{"formula": "RbRuTeO6", "sg": "P312", "xc": "r²SCAN", "calculated band gap [eV]": 1.0}
{"formula": "Cu2ZrP2", "sg": "#164", "xc": "HSE06", "calculated band gap [eV]": 0.0}
{"formula": "TaOBrCl2", "sg": "#12", "xc": "HSE06", "calculated band gap [eV]": 3.8}
{"formula": "NiPdAs6", "sg": "C2/m", "xc": "HSE06", "calculated band gap [eV]": 0.0}
{"formula": "PuCeNa2S4", "sg": "#10", "xc": "HSE06", "calculated band gap [eV]": 2.7}
{"formula": "BiYO4", "sg": "#15", "xc": "GW (G0W0 from r2SCAN)", "calculated band gap [eV]": 2.4}
{"formula": "Pb8InRb5", "sg": "#166", "xc": "HSE06", "calculated band gap [eV]": 0.4}
{"formula": "Cd3AsBrCl2", "sg": "#6", "xc": "HSE06", "calculated band gap [eV]": 1.7}